Calculated properties

Within GGA-PBEsol, Al3P2As (I-4m2) (+1% biaxial strain in the (110) plane) is found to have a minimum optical phonon frequency ω_min at the Γ point (imaginary modes negative) of 102.0 cm^-1, a mean phonon thermal conductivity κ_ph at a temperature of 300 K of 41.12 W m-1 K-1, a lattice contribution to the thermal conductivity normal to the c axis at 300 K of 46.60 W m-1 K-1 and a direction-averaged lattice contribution to the thermal conductivity at 300 K with every element isotopically pure of 41.12 W m-1 K-1.